First-principles data

compound	case	method	remark	E_des of the gaseous product [eV]
α-cristobalite SiO2(101) with 4.9 × 10¹⁴ F atoms per cm²	etch step (*O)2SiF2 + HF(g) + H2O(g) → (*O)SiF3 + *OH + H2O(g) (HF breaking the Si-O back bond, with H2O as the proton's relay; once the site has reacted with 1 HF), 1.63 nm² supercell	RPBE//r2SCAN+rVV10	not checked against measurements; a better way to the gas may need less	0.16